* Cu2InAlS4 (I-4): DFT (r2SCAN) volume 19.7 Å^3/atom
* La3Sb2Te (Immm): r2SCAN+rVV10 surface energy of the most stable facet and termination 0.65 J/m2, work function ϕ of the energetically favoured termination of the easiest-to-form crystal face 3.20 eV
* β-Mn-type Mo3Al2C(211) slab: DFT (LDA) surface energy σ 2.57 J/m2
* InGa3Sb4 (P-43m): r2SCAN+rVV10 elastic shear modulus 30 GPa, Young's modulus of elasticity 77 GPa
* Ca2SeS (R-3m): r2SCAN+rVV10 magnetic moment per atom 0.00 μ_B/atom
* Sc4HgS2 (Cmcm): DFT (r2SCAN) elastic shear modulus 46 GPa, Young's modulus of elasticity 119 GPa
* Zr3PtC (Cmcm): r2SCAN+rVV10 formation energy from the elements -0.95 eV/atom
* Cu3Ga3Te4Se2 (C2), platinum-for-copper substitution (Pt_Cu): the study of a defect (r2SCAN+rVV10, along one configuration coordinate) full width at half height of the defect luminescence band at 300 K 0.14 eV
* YSc2N3 (C2/m): derived from HSE06, and from the study of doping limits (r2SCAN, against HSE06's band edges) energy difference between the n-type and p-type doping limits 3.08 eV
* Tl2HgSnSe4 (I-42m): r2SCAN+rVV10 magnetic moment per atom 0.00 μ_B/atom
* SrMg(321) slab (Pm-3m): r2SCAN+rVV10 E_vac − EF 2.80 eV
* ScZnGa2(100) slab (P4/mmm): DFT (r2SCAN) surface energy σ 1.34 J/m2
* Mg2RhIn5 (Cmcm): DFT (r2SCAN) magnetic moment per atom 0.00 μ_B/atom
* Ag2GeS3 (Cmc21): DFT (r2SCAN) ε_elec from r2SCAN 7.20
* Sr-hardystonite (distrontium zinc disilicate): hybrid DFT (HSE06) calculated smallest valence-to-conduction band separation at the same k-point 6.23 eV
* SrMo(PO4)2 (C2/m): r2SCAN+U magnetic moment per atom 0.00 μ_B/atom